Calculated properties

At the r²SCAN+rVV10 level, PdTeI2 (P-1) shows an exfoliation energy of 19.5 meV/Å², an exfoliation energy of 71 meV/atom and a layer ionisation energy of 5.91 eV.

According to r²SCAN+rVV10, Ba8IrAu2 (C2/m) has an exfoliation energy of 36.0 meV/Å², an exfoliation energy of 227 meV/atom, a layer states at Fermi level of 0.84 per eV per atom, a layer work function of 2.44 eV and a layer thickness between outermost nuclei of 5.29 Å.

At the r²SCAN+rVV10 level, Ca(ClO2)2 (Ccce) shows an exfoliation energy of 21.6 meV/Å², an exfoliation energy of 50 meV/atom, a layer ionisation energy of 5.08 eV and a layer electron affinity of 1.60 eV.

At the r²SCAN+rVV10 level, Ba2Zn (I4/mmm) shows an exfoliation energy of 40.7 meV/Å², an exfoliation energy of 229 meV/atom, a layer states at Fermi level of 0.94 per eV per atom, a layer work function of 2.90 eV and a layer thickness between outermost nuclei of 3.77 Å.

According to r²SCAN+rVV10, YPS4 (C2/m) has an exfoliation energy of 13.6 meV/Å², an exfoliation energy of 54 meV/atom, a layer ionisation energy of 6.76 eV, a layer electron affinity of 4.60 eV and a layer thickness between outermost nuclei of 4.28 Å.

At the r²SCAN+rVV10 level, InZrI6 (C2) shows an exfoliation energy of 12.1 meV/Å², an exfoliation energy of 71 meV/atom and an exfoliation energy from a better stacking of 12.5 meV/Å².

At the r²SCAN+rVV10 level, CoPt2Te6 (P-31m) shows an exfoliation energy of 35.5 meV/Å², an exfoliation energy of 161 meV/atom, a layer states at Fermi level of 0.24 per eV per atom, a layer work function of 5.05 eV and a layer thickness between outermost nuclei of 2.88 Å.

At the r²SCAN+rVV10 level, In2Te5 (C2/m) shows an exfoliation energy of 18.5 meV/Å², an exfoliation energy of 95 meV/atom and a layer ionisation energy of 5.22 eV.

At the r²SCAN+rVV10 level, Nd2Te5 (Cmcm) (remark: 4f levels left out) shows an exfoliation energy of 22.5 meV/Å², an exfoliation energy of 31 meV/atom, a layer states at Fermi level of 0.17 per eV per atom, a layer work function of 5.04 eV and a layer thickness between outermost nuclei of 18.57 Å.

According to r²SCAN+rVV10, K2CaSn2S4 (C2/m) has an exfoliation energy of 15.5 meV/Å², an exfoliation energy of 56 meV/atom and an exfoliation energy from a better stacking of 15.8 meV/Å².

According to r²SCAN+rVV10, GeNb3Te6 (Pnma) has an exfoliation energy of 22.7 meV/Å², an exfoliation energy of 86 meV/atom, a layer work function of 4.99 eV, a layer net moment of 0.47 μB per formula unit and a layer thickness between outermost nuclei of 3.76 Å.

At the r²SCAN+rVV10 level, ThBrCl3 (Cmcm) shows an exfoliation energy of 11.6 meV/Å², an exfoliation energy of 55 meV/atom and a layer ionisation energy of 7.90 eV.